Simulation summary

unsupported 8-cation-layer (110) slab cleaved from ferroelectric o-ZrO2 (Pca21), polar along c, each face carrying 1 NH in place of 1 O per 37 Å² by r²SCAN+rVV10 (remark: not checked against measurements; sensitive to the arrangement of H; the k-mesh can miss a band edge) -> ionisation energy (mean of both faces) 5.52 eV, electron affinity (mean of both faces) 1.72 eV, theoretical band gap (counting any surface states) 3.8 eV